Computed values

| formula | case | method | remark | BDE(0 K) [eV] |
|---|---|---|---|---|
| TaOBr → TaO + Br (gas phase) | - | r2SCAN-D4//ωB97X-D3(BJ) | not checked against measurements; a ground state's spin is unsure | 4.03 |
| the gas-phase dissociation CHF2CN → CHF2 + CN | parent molecule: difluoroacetonitrile | ωB97M-V//ωB97X-D3(BJ) | not checked against measurements | 5.07 |